Simulation summary

the study of adsorption in HSE06+D4 (starting from r²SCAN's structures) gives the (02-21) surface of Ni12Zn3GaN3 [R-3m] a HSE06-D4 Ead of N of -1.57 eV, a HSE06-D4 Ead of O of -0.61 eV and a HSE06-D4 adsorption energy of N relative to that of O of -0.97 eV. the study of adsorption in HSE06+D4 (starting from r²SCAN's structures) predicts that the (001) surface of Ni14CuZn5N4 [P4/m] has a HSE06-D4 Ead of N of -1.35 eV, a HSE06-D4 Ead of O of -0.72 eV and a HSE06-D4 adsorption energy of N relative to that of O of -0.63 eV.